MACE-MPA-0 (machine-learned potential) run on HfTiAsP (space group P63mc, hexagonal), neutral interstitial Ti (Ti_i), 32-atom cell, from the pure elements finished: defect formation energy = 1.49 eV
PBEsol run on CdHg6SeTe6 (space group Imm2, orthorhombic), neutral Cd on the Te site (Cd_Te) (site 1 of 3), 28-atom cell, from the pure elements (remark: doubtful) finished: defect formation energy = 1.65 eV
LDA run on ScSbSe2Te, neutral Te monovacancy (V_Te) (next to 3 Sb) in a sheet, 30-atom cell, from the pure elements (remark: doubtful: it includes the strain energy of another functional's geometry) finished: defect formation energy = 1.55 eV
LDA run on Hf2NbS3Te3 (space group P3m1, trigonal), neutral Hf monovacancy (V_Hf) (next to 6 S), 36-atom cell, from the pure elements (remark: doubtful: it includes the strain energy of another functional's geometry) finished: defect formation energy = 8.24 eV
r2SCAN run on HfZr6In (space group P4/mmm, tetragonal), neutral interstitial Hf (Hf_i), 32-atom cell, from the pure elements finished: defect formation energy = 3.39 eV
TPSS run on Ge15C (space group P1, triclinic), neutral interstitial F atom (F_i), 32-atom cell, C-rich (remark: doubtful: it includes the strain energy of another functional's geometry) finished: defect formation energy = -1.64 eV
r2SCAN run on Nb2CrPt9 (space group P4/mmm, tetragonal), neutral Nb monovacancy (V_Nb), 24-atom cell, from the pure elements finished: defect formation energy = 2.82 eV
PET-OMat-S (machine-learned potential) run on MgAcReO6 (space group P312, trigonal), neutral interstitial Re (Re_i), 27-atom cell, from the pure elements finished: defect formation energy = 2.27 eV
SevenNet-0 (machine-learned potential) run on CsLaCdTe3 (space group Cmcm, orthorhombic), neutral La monovacancy (V_La), 36-atom cell, from the pure elements finished: defect formation energy = 5.26 eV
r²SCAN+SOC run on Ti3W5 (space group C2/m, monoclinic), neutral W monovacancy (V_W) (next to 2 Ti and 6 W), 24-atom cell, W-rich finished: defect formation energy = 3.60 eV
PBEsol run on Au2AgIn2 (space group Pmmn, orthorhombic), neutral Au monovacancy (V_Au) (next to 2 Ag and 6 In), 30-atom cell, from the pure elements finished: defect formation energy = 0.98 eV
MACE-MPA-0 (machine-learned potential) run on PdCuTe4 (space group P2/m, monoclinic), neutral interstitial H atom (H_i), 24-atom cell, from the pure elements finished: defect formation energy = 0.54 eV